Ca3 O6 Ru1 (#148) | PBEsol | computed energy separation between the highest filled and lowest empty states: 0.000 eV
delta-WN | BLYP | DOS near E_F (about ±0.4 eV): 0.532 states/eV per atom
Au1 Pt3 Zn4 (#123) | PBEsol | DOS near E_F (about ±0.4 eV): 0.246 states/eV per atom
La1 O2 (#12), P at the O position (5-fold site), 1 in 36 | HSE06 | lattice parameter a: 6.870 Å | b lattice parameter: 4.092 Å | lattice parameter c: 6.760 Å | mean nearest-neighbor distance d_NN of the dopant site: 1.609 Å | atomic volume change ΔΩ/Ω_0: 1.929 %